With r2SCAN + harmonic transition-state theory, we obtain for a regular Si-O bond near the interface of an orthorhombic HfO2(100) film on amorphous SiO2 (0.6 Å into the amorphous SiO2 from interface 1, total charge 0, reaction: among the atoms of Si-O + H2O, a step that breaks Hf-O, Hf-O and O-H and forms Hf-O and O-H) (remark: one path at one site in one model; a more direct path may be much lower; only H's modes are counted, with one too many at the saddle; no tunnelling; not checked against measurements) a kinetic isotope effect on the forward rate, hydrogen over deuterium (at 125 °C) of 2.1, a kinetic isotope effect on the forward rate, hydrogen over deuterium (at 400 °C) of 1.5, a kinetic isotope effect on the reverse rate, hydrogen over deuterium (at 125 °C) of 1.6 and a kinetic isotope effect on the reverse rate, hydrogen over deuterium (at 400 °C) of 1.3.
With r2SCAN + harmonic transition-state theory, we obtain for a regular As-As bond near the Al2O3/As-terminated GaAs(001) interface (1.0 Å into the GaAs from interface 1, the upper As-terminated (001) face of GaAs against Al2O3, total charge 0, reaction: among the atoms of As-As + HF, a step that breaks As-H and forms As-H) (remark: one path at one site in one model; a more direct path may be much lower; only H's modes are counted; no tunnelling; not checked against measurements) a kinetic isotope effect on the forward rate, hydrogen over deuterium (at 125 °C) of 1.1, a kinetic isotope effect on the forward rate, hydrogen over deuterium (at 400 °C) of 1.2, a kinetic isotope effect on the reverse rate, hydrogen over deuterium (at 125 °C) of 1.0 and a kinetic isotope effect on the reverse rate, hydrogen over deuterium (at 400 °C) of 1.2.
Calculations on a Si dangling bond (backed by one Ge, one O and one Si) near the interface of SiO2 on Si0.5Ge0.5(001) strained to Si (0.7 Å into the Si0.5Ge0.5 from interface 2, total charge 0, reaction: Si-H → H in one of that atom's back bonds) with r2SCAN + harmonic transition-state theory (remark: one path at one site in one model; only H's modes are counted, with one too many at the saddle; no tunnelling; the same calculation in HSE06 missed its lab check) yield a kinetic isotope effect on the forward rate, hydrogen over deuterium (at 125 °C) of 1.4 and a kinetic isotope effect on the forward rate, hydrogen over deuterium (at 400 °C) of 1.2.
With r2SCAN + harmonic transition-state theory, we obtain for an intact Al–O bond near the interface between Al2O3 and 4H-SiC(0001) (1.3 Å into the amorphous Al2O3 from interface 1, the Si face, (0001), of 4H-SiC against Al2O3, total charge 0, reaction: Al-O + H2 → Al-H + H-O) (remark: one path at one site in one model; the bonds that change differ from those named; only H's modes are counted; no tunnelling; not checked against measurements) a kinetic isotope effect on the forward rate, hydrogen over deuterium (at 125 °C) of 3.2, a kinetic isotope effect on the forward rate, hydrogen over deuterium (at 400 °C) of 2.4, a kinetic isotope effect on the reverse rate, hydrogen over deuterium (at 125 °C) of 4.1 and a kinetic isotope effect on the reverse rate, hydrogen over deuterium (at 400 °C) of 2.5.
With r2SCAN + harmonic transition-state theory, we obtain for a regular Zr-O bond near the interface of an orthorhombic Hf0.5Zr0.5O2(100) film on amorphous SiO2 (0.6 Å into the orthorhombic Hf0.5Zr0.5O2 from interface 1, total charge 0, reaction: Zr-O + H2 → Zr-H + H-O) (remark: one path at one site in one model; only H's modes are counted, with one too many at the saddle; no tunnelling; not checked against measurements) a kinetic isotope effect on the forward rate, hydrogen over deuterium (at 125 °C) of 1.0, a kinetic isotope effect on the forward rate, hydrogen over deuterium (at 400 °C) of 1.2, a kinetic isotope effect on the reverse rate, hydrogen over deuterium (at 125 °C) of 2.1 and a kinetic isotope effect on the reverse rate, hydrogen over deuterium (at 400 °C) of 1.5.
With r2SCAN + harmonic transition-state theory, we obtain for a Ge dangling bond (backed by three Ge) near the interface of GeO2 on Ge(110) (0.9 Å into the Ge from interface 1, total charge 0, reaction: Ge• + H2 → Ge-H + H) (remark: one path at one site in one model; the released atom ends up bonded, not free; may include a change elsewhere in the stack; only H's modes are counted; no tunnelling; not checked against measurements) a kinetic isotope effect on the forward rate, hydrogen over deuterium (at 125 °C) of 4.2, a kinetic isotope effect on the forward rate, hydrogen over deuterium (at 400 °C) of 2.8, a kinetic isotope effect on the reverse rate, hydrogen over deuterium (at 125 °C) of 3.2 and a kinetic isotope effect on the reverse rate, hydrogen over deuterium (at 400 °C) of 2.1.
With r2SCAN + harmonic transition-state theory, we obtain for an O vacancy near the interface of La-doped HfO2/SiO2 on Si(001) (4.8 Å into the amorphous HfO2 from interface 2, the first interface of SiO2 with HfO2, total charge 0, reaction: the O vacancy + H2 → 2 H on its cations) (remark: one path at one site in one model; the reactants have a lower arrangement; only H's modes are counted; no tunnelling; not checked against measurements) a kinetic isotope effect on the forward rate, hydrogen over deuterium (at 125 °C) of 2.4 and a kinetic isotope effect on the forward rate, hydrogen over deuterium (at 400 °C) of 2.1.
Calculations on a Si dangling bond (backed by two Si and one O) near the interface of SiO2 on Si(001) (model 3) (0.7 Å into the Si from interface 2, total charge +1, reaction: Si-H + H in a bond of the channel → bare Si + H2) with r2SCAN + harmonic transition-state theory (remark: one path at one site in one model; the H2 is bound to the site; only H's modes are counted; no tunnelling; the same calculation in HSE06 missed its lab check) yield a kinetic isotope effect on the forward rate, hydrogen over deuterium (at 125 °C) of 3.4, a kinetic isotope effect on the forward rate, hydrogen over deuterium (at 400 °C) of 2.1, a kinetic isotope effect on the reverse rate, hydrogen over deuterium (at 125 °C) of 4.1 and a kinetic isotope effect on the reverse rate, hydrogen over deuterium (at 400 °C) of 2.6.
Calculations on missing O atom near the interface of an Al2O3 film on GaN(0001) (2.9 Å into the amorphous Al2O3 from interface 2, the N face, (000-1), of GaN against Al2O3, total charge +1, reaction: H in the O vacancy → the vacancy + H on a nearby anion) with r2SCAN + harmonic transition-state theory (remark: one path at one site in one model; only H's modes are counted; no tunnelling; not checked against measurements) yield a kinetic isotope effect on the forward rate, hydrogen over deuterium (at 125 °C) of 2.1 and a kinetic isotope effect on the forward rate, hydrogen over deuterium (at 400 °C) of 1.7.